We ran PBEsol on ZnGaPS (space group R3m, rhombohedral) (remark: without LO-TO splitting) and found that its highest phonon wavenumber at q = 0 (without LO–TO splitting) is 373 1/cm. We ran PBEsol on Ti8Fe3Ni (space group P422) (remark: without LO-TO splitting) and found that its highest phonon wavenumber at q = 0 (without LO–TO splitting) is 336 1/cm.